First-principles data

## Fe6InSi (R-3m), on the lattice of Fe6AlSi
LDA results
mean density of states in a window of roughly ±0.2 eV centred on E_F: 0.824 states/eV per atom
spin polarization near the Fermi level: -24.78 %
highest spin magnetic moment among all atomic sites: 2.424 μB

## Na3GaI4 (I4/mmm), +3% uniaxial strain along [110]
HSE06 results
computed minimum direct energy gap: 2.748 eV
ΔE vs. the undeformed cell: 1.782 meV per atom
uniaxial stress σ (positive in tension): 0.551 GPa

## Cd2AsN3 (Cmc21), on the lattice of Mg2AsN3
PBEsol results
computed band gap E_g: 1.00 eV

## Al3Au4La (No. 123)
TM results
mean density of states in a window of roughly ±0.2 eV centred on E_F: 0.547 states/eV per atom

## PtFeF6 (No. 163)
MACE-MPA-0 (machine-learned potential) results
K_0: 47 GPa

## AgLiNaF6 (No. 163)
WC results
remark: doubtful: it includes the strain energy of another functional's geometry
ΔE_f: -1.74 eV per atom

## IrCu3Nb2 (No. 194)
vdW-DF2 results
remark: doubtful: it includes the strain energy of another functional's geometry
ΔE_f: 0.06 eV per atom

## RuAg3Cu4 (P2/m)
SevenNet-0 (machine-learned potential) results
Hill-averaged shear modulus G_H: 30.42 GPa
VRH-averaged elastic modulus E: 84.21 GPa
isotropic Poisson ratio (VRH): 0.384
isotropic aggregate V_P: 4.106 km s⁻¹
polycrystalline transverse sound velocity: 1.780 km s⁻¹
Debye temperature Θ_D from the average sound velocity: 244.5 K

## PbSe (No. 186)
r²SCAN+rVV10 results
Hill-averaged shear modulus G_H: 11.75 GPa
VRH-averaged elastic modulus E: 30.23 GPa
elastic constant C11: 53.12 GPa
elastic constant C12: 24.26 GPa
elastic constant C13: 15.58 GPa
lab value: PbSe (Fm-3m): Young's modulus 65.2 GPa (300 K, ultrasonic pulse-echo); PbSe (clausthalite, Fm-3m): shear modulus 25.9 GPa

## FeNb4Zr2As2 (No. 38)
HSE06 results
remark: doubtful: it includes the strain energy of another functional's geometry
ΔE_f: -0.38 eV per atom

## Pt2VTaSe8 (No. 2)
r²SCAN+rVV10 results
average volume per atom: 22.2 Å³ per atom

## Mo2V3NbSi2 (No. 25)
r2SCAN results
mean density of states in a window of roughly ±0.2 eV centred on E_F: 0.617 states/eV per atom

## Sc2Se2Te (No. 71), biaxially strained by -0.5% in the (001) plane
r²SCAN0 results
computed minimum direct energy gap: 3.030 eV

## Fe3Ti (No. 221)
PBEsol results
ΔE_f: -0.10 eV per atom

## C2H6Cd (No. 14)
SCAN0 results
computed minimum direct energy gap: 5.810 eV

## Cd2MgTe3 (No. 5), +3% [100]/[010] shear strain
r2SCAN results
m_h* (harmonic average over directions): 0.426 m0
ΔE vs. the undeformed cell: 1.485 meV per atom
stress in shear: 0.511 GPa